{"formula": "bare anatase TiO2(101)", "case": "surface O atom (bonded to 3 Ti, and to Al of the adsorbate; 1.2 Å below the adsorbate-free surface's top heavy atom) beside the adsorbed product of the step AlMe2* → AlMe* + Me* (earlier: AlMe3 monomer dissociates at its bond to Me), coverage 0.86 per nm²", "xc": "r2SCAN ΔSCF on r2SCAN+rVV10 geometries", "remark": "its lab check passed, but had no case like this; the product may have lower forms", "core-level O 1s binding energy (from the vacuum level of the adsorbate-free surface, calibrated to one measured line) [eV]": 536.21, "core-level O 1s binding-energy shift (relative to the substrate's own line) [eV]": 0.62, "initial-state part of the O 1s shift (relative to the substrate's own line) [eV]": 0.08, "final-state (screening) part of the O 1s shift (relative to the substrate's own line) [eV]": 0.54}
{"formula": "InN(10-10) surface without adsorbates", "case": "reaction N2H4(g) → N2H3* + H* (dissociative adsorption; N2H3 goes to the In atom and H to the N atom) at two top atoms that face each other across a trough (bare In and bare N), 1.61 nm² surface cell", "xc": "r2SCAN+rVV10", "remark": "this method missed its lab check on barriers", "activation barrier (from the adsorbed state) [eV]": 0.13, "transition-state energy (relative to the separated reactants) [eV]": -1.79, "reverse barrier [eV]": 0.66}
{"formula": "reaction Ru(chd)(CO)3* → Ru(CO)3* + chd* on Al-terminated RuAl(100) precovered with 22.3 Ru per nm²", "case": "1.61 nm² cell, chd: 1,3-cyclohexadiene", "xc": "rev-vdW-DF2", "remark": "this method missed its lab check on clean surfaces' barriers; the barrier may be too high, as the path starts above the reactants' lowest state; the program warned about an electronic state; the search may have missed a lower arrangement of the layer; the clean surface's value is doubtful; it binds differently on the clean surface", "energy of the transition state less that on the clean surface, both relative to the gas [eV]": -4.51}
{"formula": "low-cristobalite SiO2(101) (single-silanol coverage: 4.9 nm⁻²)", "case": "band of the antisymmetric Ru-C stretch of CH bonded to two C and Ru (mixed with the skeletal bend at CH bonded to two C and Ru; one mode per cell) at the reacting site before the step O-Ru(C5H5)* + H2O + H2O → O-Ru(OH)* + CpH + H2O (earlier: RuCp2 binds at O-H and loses Cp as CpH), cell area 1.6 nm²", "xc": "r2SCAN+rVV10", "mean length of the stretching bonds [Å]": 2.087, "Cartesian force constant between the bond's two atoms (along the bond) [eV/Å²]": 9.7, "share of the named motion in the band [%]": 70}
{"formula": "Zn-substituted polar orthorhombic Hf0.5Zr0.5O2 with Zn on 3.12% of cation sites and 1.56% of the O sites vacant to compensate it", "case": "(001) film with εxx = εyy = +2% in the film plane, one Zr16Hf15ZnO63 SQS supercell, all polar units switched together via the tetragonal phase", "xc": "r2SCAN+rVV10", "remark": "not checked against measurements; the band's highest image may be no saddle; the tetragonal structure is no minimum here, so the path may pass by others", "switching barrier [meV per formula unit]": 44.8}
{"formula": "gas-phase dissociative electron attachment e⁻ + Ti(NHMe)(NMe2)3 → Ti(NMe2)3⁻ + NHMe", "xc": "B2GP-PLYP-D3(BJ)//ωB97X-D3(BJ)", "remark": "not checked against measurements; a ground state's spin is unsure", "thermochemical threshold energy at 0 K [eV]": 3.83}
{"formula": "hydroxylated m-HfO2(-111) slab with 2.3 singly coordinated and 2.3 bridge-bonded OH groups per nm² of surface", "case": "C atom (in C6H14O2Ti; bonded to 3 H and C; 2.4 Å above the adsorbate-free surface's top heavy atom; one of 2 alike) of the adsorbed product of the step O-H* + O-Ti(OiPr)3* → (O)2Ti(OiPr)2* + iPrOH (earlier: Ti(OiPr)4 binds at O-H and loses OiPr as iPrOH), surface coverage 0.76 nm⁻²", "xc": "PBEsol ΔSCF on r2SCAN+rVV10 geometries", "remark": "its lab check passed, but had no case like this; the product may have lower forms", "core-level C 1s binding energy (from the vacuum level of the adsorbate-free surface, calibrated to one measured line) [eV]": 289.40}
{"formula": "SiH2F adsorbate on a Ni/Si-terminated NiSi(010) slab (bulk axes b < a < c)", "xc": "rev-vdW-DF2", "remark": "a bond is so stretched that an adsorbate may be little more than its pieces; some starts fell apart, so it may be short-lived", "shortest bond from adsorbate Si to surface Ni [Å]": 2.27, "shortest bond from adsorbate Si to surface Si [Å]": 2.33, "shortest bond from adsorbate H to surface Si [Å]": 1.65, "shortest bond from adsorbate H to surface Ni [Å]": 1.61, "F-Si bond length within the adsorbate [Å]": 1.61, "Si-H bond length within the adsorbate [Å]": 1.75}
{"formula": "surface reaction CH3CH2I_ads → CH2CH2I_ads + H_ads on Ru(0001) with 2.0 × 10¹⁴ cm⁻² of preadsorbed CH2CHCHCH2", "case": "surface cell area 1.02 nm²", "xc": "rev-vdW-DF2", "remark": "this method missed its lab check on clean surfaces' barriers; the saddle is mainly another motion than the bond's breaking; further bonds break past the saddle; the top lies below the separated reactants or products", "activation barrier from the adsorbed reactant [eV]": 0.16}
{"formula": "Si(111), with one H on each top Si atom, then modified (added HF: 0.9 per nm²)", "case": "recoil ejection of H from the surface, kick along the outward normal to the H atom, which has 1 H-Si bond to the surface and lies 0.69 Å below the highest atom, 1.15 nm² cell at 0 K, one trajectory after a recoil of 3.647 eV", "xc": "r2SCAN molecular dynamics", "kinetic energy of the H along the normal (at 2.15 fs) [eV]": 2.58, "kinetic energy of the H along the normal (at 4.97 fs) [eV]": 1.17, "kinetic energy of the H along the normal (at 9.24 fs) [eV]": 0.50, "kinetic energy of the H along the normal (at 15.44 fs) [eV]": 0.24, "kinetic energy of the H along the normal (at 23.7 fs) [eV]": 0.15, "kinetic energy of the H along the normal (at 34.2 fs) [eV]": 0.11}
{"formula": "GeSe2 in the amorphous state", "case": "reaction Se-Se + H2S → Se-SH + H-Se of one molecule with one Se-Se bond, at one 2.34 Å bond picked for a low transition state and for a low product, with the attacked Se bonded to 1 Se and 1 Ge, and the leaving Se to 1 Se and 1 Ge at an angle of 101° to the bond", "xc": "r2SCAN+rVV10", "remark": "a learned potential made the glass; counted from a lower form of the glass", "zero-point correction to the energy of the molecule beside the bond before it reacts (relative to the free gas and the empty glass) [eV]": 0.06, "zero-point correction to the reaction energy (from the free gas and the empty glass) [eV]": 0.04}
{"formula": "non-crystalline In–Ga–Zn oxide with [In]:[Ga]:[Zn] = 1:1:2", "case": "O atom (bonded to 1 In, 1 Ga and 1 Zn; to 1 In, 1 Ga and 2 Zn without the defect; 3.16 Å from the defect) at an O vacancy with one H 4.8 Å away (charge -1; as H on metal; the missing O was bonded to 1 In and 2 Zn; the metals nearest to the vacant site are In at 1.4 Å, Zn at 2.0 Å, Zn at 2.5 Å, Zn at 3.1 Å and Zn at 3.3 Å)", "xc": "HSE06 on r2SCAN geometries", "remark": "such values missed their lab check; a learned potential made the glass; metals trap two of the electrons, and in HSE06 such forms are almost never as stable as charge +1", "quadrupole coupling C_Q of ¹⁷O [MHz]": -5.37}
{"formula": "amorphous In-Ga-Zn oxide (In:Ga:Zn = 3:2:1)", "case": "O atom (bonded to 1 In, 1 Ga and 1 Zn; 3.67 Å from the defect) at interstitial H (charge -1; as H on metal; nearest metals Ga at 1.5 Å, In at 2.3 Å, Ga at 3.4 Å, Ga at 3.7 Å and Zn at 3.8 Å)", "xc": "HSE06 on r2SCAN geometries", "remark": "such values missed their lab check; a learned potential made the glass; usually not the lowest form at this charge; includes a lasting rearrangement of the glass", "quadrupole coupling C_Q of ¹⁷O [MHz]": 6.39}
{"formula": "ZrSiO4 in the amorphous state", "case": "one H2 molecule, at one cell's bottleneck, in a ring of 5 Zr, 2 Si and 7 O atoms, centred 1.37 Å from the nearest atom of the undisturbed glass, closest contact H to O 1.92 Å", "xc": "rev-vdW-DF2 on r2SCAN+rVV10 geometries", "remark": "not checked against measurements; a learned potential made the glass; bonds of the glass change", "barrier to permeation (highest point of the easiest path through the glass, relative to the free gas) [eV]": 0.96, "barrier to diffusion (highest point of the easiest path through the glass, relative to the lowest site) [eV]": 1.09}
{"formula": "the reaction SiClF3* → SiClF2* + F* on Co/Si-terminated CoSi2(110)", "xc": "RPBE//rev-vdW-DF2", "remark": "DFT didn't follow the whole path; the reactant is unbound in this method, so this means little", "activation barrier from the adsorbed reactant [eV]": 1.29}
{"formula": "Al", "sg": "Fm-3m", "case": "kink in the B step (close-packed, with a triangular microfacet) on the (111) surface, unreconstructed, from the vicinal (17 19 9) surface with kinks 12.8 Å apart and terraces 8.2 Å wide, for the Al atom with 6 neighbours within 3.41 Å", "xc": "GGA-PBEsol", "outward displacement from the bulk site (normal to the vicinal surface) [Å]": -0.09, "mean change in its bond lengths from the bulk [%]": -2.5}
{"formula": "non-crystalline In–Ga–Zn oxide with [In]:[Ga]:[Zn] = 2:3:1", "case": "O atom (bonded to 1 Ga and 2 Zn; 2.44 Å from the defect) at interstitial H (charge -1; as a hydroxyl; nearest metals Zn at 2.4 Å, Zn at 2.5 Å, In at 2.6 Å, Ga at 2.9 Å and Ga at 3.3 Å)", "xc": "HSE06 on r2SCAN geometries", "remark": "such values missed their lab check; a learned potential made the glass; metals trap two of the electrons, and in HSE06 such forms are almost never as stable as charge +1; includes a lasting rearrangement of the glass", "quadrupole coupling C_Q of ¹⁷O [MHz]": 4.39}
{"formula": "aqueous-phase HCl attack that cleaves the Sn–O bond of the Sn-silicate model cluster SnF3-OSi(OH)3", "case": "3 additional explicit water molecules, 1 M preassociated etchant, incoming ligand binds to the metal first", "xc": "ωB97M-V/SMD//B3LYP-D4", "remark": "this method missed its lab check; the metal has fewer neighbors than in many solids, so may react far more easily than its film; the metal may hold too few waters; ωB97M-V's barriers on metals are below measured ones; forms with a further bridge, which can be much lower, were left out", "Gibbs energy barrier at 25 °C (largest rise from the reactants or any minimum reached first) [kJ/mol]": 41.9, "log10 of the Eyring rate per bond in s⁻¹ (25 °C, 1 mol/L of preassociated etchant)": 5.5}
{"formula": "amorphous In-Ga-Zn oxide (In:Ga:Zn = 1:4:1)", "case": "O atom (bonded to 1 In and 3 Zn; 3.38 Å from the defect) at interstitial H (charge -1; as a hydroxyl; nearest metals Ga at 2.5 Å, Zn at 2.5 Å, Ga at 2.5 Å, Ga at 2.5 Å and Ga at 2.7 Å)", "xc": "r2SCAN meta-GGA", "remark": "not checked against measurements; a learned potential made the glass; metals trap two of the electrons, and in HSE06 such forms are almost never as stable as charge +1; includes a lasting rearrangement of the glass; without the cell's charged background, about 0.2 eV higher per unit of positive charge; with the core hole its sign may differ", "initial-state O 1s binding-energy shift (relative to its element's mean in the defect-free film) [eV]": -0.33, "initial-state O 1s binding-energy shift (relative to the same atom without the defect) [eV]": -0.11}
{"formula": "reactant complex of the gas-phase ligand exchange SiH2(CH2CH3)(N(CH3)2) + Zn(C2H5)2 → SiH(CH2CH3)2(N(CH3)2) + ZnH(C2H5)", "case": "multiplicity = 1", "xc": "ωB97X-D3(BJ)", "Si-H distance (bond that the reaction breaks) [Å]": 1.49, "Si-H Mayer bond order (bond that the reaction breaks)": 0.96, "Zn-C distance (bond that the reaction breaks) [Å]": 1.99, "Zn-C Mayer bond order (bond that the reaction breaks)": 0.96, "Si-C distance (bond that the reaction forms) [Å]": 3.48, "Si-C Mayer bond order (bond that the reaction forms)": 0.03}
{"formula": "the aqueous cleavage of the Si-N bond of Si(NH2)3-NH2 (a cluster model of silicon nitride) by acid hydrolysis with H3O⁺", "case": "1 further explicit water, etchant at 1 mol/L, associative path", "xc": "r2SCAN-D4/SMD//B3LYP-D4", "remark": "this method missed its lab check; with so few waters the separated reactants lie too high, so the etchant seems too reactive", "Gibbs energy of the reactant complex relative to the separated reactants (25 °C) [kJ/mol]": -51.9, "Gibbs energy of the first transition state relative to the separated reactants (Si-O forms, 25 °C) [kJ/mol]": -24.4, "Gibbs energy of the first intermediate relative to the separated reactants (adduct, 25 °C) [kJ/mol]": -33.0, "Gibbs energy of the second transition state relative to the separated reactants (2 H transfers, 25 °C) [kJ/mol]": -34.5, "Gibbs energy of the second intermediate relative to the separated reactants (adduct, 25 °C) [kJ/mol]": -115.0, "Gibbs energy of the third transition state relative to the separated reactants (Si-N breaks, 25 °C) [kJ/mol]": -79.2}
{"formula": "oxidation reaction between H2SO5(aq) and the silicon-carbon bond of Si(OSiH3)(OH)2-CH3 (cluster representation of a low-permittivity organosilicate)", "case": "3 additional explicit water molecules, 1 M preassociated etchant, stepwise oxidation", "xc": "PBE0-D3(BJ)/SMD//B3LYP-D4", "remark": "this method missed its lab check", "Gibbs energy of the reactant complex relative to the separated reactants (25 °C) [kJ/mol]": 6.2, "Gibbs energy of the first transition state relative to the separated reactants (Si-O forms and H transfer, 25 °C) [kJ/mol]": 73.4, "Gibbs energy of the intermediate relative to the separated reactants (adduct, 25 °C) [kJ/mol]": 76.1, "Gibbs energy of the second transition state relative to the separated reactants (C-O forms, Si-C breaks, O-O breaks and 2 H transfers, 25 °C) [kJ/mol]": 132.4, "Gibbs energy of the product complex relative to the separated reactants (25 °C) [kJ/mol]": -332.4}
{"formula": "t-phase Hf0.5Zr0.5O2 (P42/nmc) with 12.5% Gd (cation-site basis) and 3.12% compensating O vacancies (O-site basis)", "case": "on a (111) polar-phase template at +2% epitaxial strain, in its own energetically favored orientation, one Hf14Zr14Gd4O62 quasirandom configuration", "xc": "r2SCAN+rVV10", "remark": "the tetragonal cell is distorted, and is tetragonal only on average", "mean Bader charge of Hf [e]": 2.73}
{"formula": "gaseous GaMe3(SMe2)", "case": "name: (dimethyl sulfide)trimethylgallium", "xc": "binary-encounter-Bethe (BEB) theory on G0W0 levels//ωB97X-D3(BJ)", "remark": "not checked against measurements", "total electron-impact ionization cross section at 10 eV [Å²]": 0.322, "total electron-impact ionization cross section at 12 eV [Å²]": 1.27, "total electron-impact ionization cross section at 15 eV [Å²]": 3.82, "total electron-impact ionization cross section at 20 eV [Å²]": 9.29, "total electron-impact ionization cross section at 30 eV [Å²]": 16.9, "total electron-impact ionization cross section at 50 eV [Å²]": 22.7}
{"formula": "amorphous In-Ga-Zn oxide (In:Ga:Zn = 3:1:1)", "case": "Zn atom (bonded to 4 O; to 3 O without the defect; 3.65 Å from the defect) at an O vacancy (charge +2; the missing O was bonded to 3 In and 1 Zn; nearest metals In at 2.5 Å, In at 2.6 Å, Zn at 2.7 Å, In at 2.9 Å and In at 3.4 Å)", "xc": "HSE06 on r2SCAN geometries", "remark": "such values missed their lab check; a learned potential made the glass", "quadrupole coupling C_Q of ⁶⁷Zn [MHz]": -25.6}
{"formula": "CaF2", "sg": "Fm-3m", "case": "Ca-site Rh (RhCa)", "xc": "DD-RSH-CAM", "remark": "less sure for a partly filled d or f shell; a charge may not be stable; an unsure finite-size correction; the host's gap may be too wide", "transition level above valence band (-4/-5) [eV]": 13.22, "transition level below conduction band (-4/-5) [eV]": 0.12}
{"formula": "planar-constrained hexagonal h-GaN with 4.17% of the cations replaced by Zn and 4.17% by Sn", "case": "zero pressure, one Ga44Zn2Sn2N48 SQS", "xc": "r2SCAN meta-GGA", "remark": "not checked against measurements", "energy relative to the wurtzite phase [meV per formula unit]": 467.5}
{"formula": "zinc-blende GaAs", "sg": "F-43m", "case": "Ga-site Co (CoGa), charge -1, spin 3/2, about Td symmetry, nucleus: Ga with 4 As at 2.45 to 2.46 Å, 6.92 Å from the atom with the most spin, mean of 12 alike", "xc": "PBEsol on HSE06 geometries", "net spin on the atom (in its Voronoi cell) [electrons]": 0.001}
{"formula": "CH2CHCH2 on Al/Ir-terminated IrAl(110) with 5.9 preadsorbed Al(CH3) per nm²", "case": "surface cell area 1.02 nm²", "xc": "rev-vdW-DF2", "remark": "this method missed its lab check on clean surfaces; it binds differently on the clean surface", "change in adsorption energy from the clean surface (positive if weaker) [eV]": 2.29}
{"formula": "wurtzite AlN", "case": "complex of Al-site Li and a N vacancy (LiAl–VN), charge -1, atom: Li with 3 N at 1.97 to 1.99 Å, part of the defect", "xc": "PBEsol ΔSCF on r2SCAN geometries", "remark": "such values missed their lab check, which had only other elements", "core-level Li 1s binding-energy shift (relative to Li on Al's site at charge -2) [eV]": 0.94}
{"formula": "H-terminated Ge(100)-(2×1) (one H per dimer atom)", "case": "etch step (*Ge)Ge(OH)3 + HF(g) → *GeH + GeF(OH)3(g) (HF breaking the last Ge-Ge back bond; once the site has reacted with 2 H2O), 1.28 nm² surface cell", "xc": "r2SCAN+rVV10", "remark": "may include the relief of strain in an etched pit", "length of the new Ge-H bond in the product [Å]": 1.54}
{"formula": "CH3CH(CH3)O on the (111) surface of platinum", "xc": "r2SCAN+rVV10//rev-vdW-DF2", "remark": "the same calculation in rev-vdW-DF2 missed its lab check", "formation energy (against CH4(g), H2O(g) and H2(g)) [eV]": 2.16}